(110)-oriented Co₃Cu₄ surface (Imm2), 10.1 Å slab by r²SCAN+rVV10 (remark: doubtful: it includes the strain energy of another functional's geometry) => surface energy γ 2.08 J/m²
(010)-oriented Tl₂Cu₂ZrS₄ surface (C2/m), 7.4 Å slab by HSE06 => surface energy γ 0.36 J/m²
NaErCl4 (P2/c), (001) surface, 6.8 Å film by MACE-MPA-0 (machine-learned potential) => surface energy γ 0.25 J/m²
(001)-oriented ThPo₂Br₂ surface (C2/m), 13.5 Å slab by PBEsol => surface energy γ 0.08 J/m²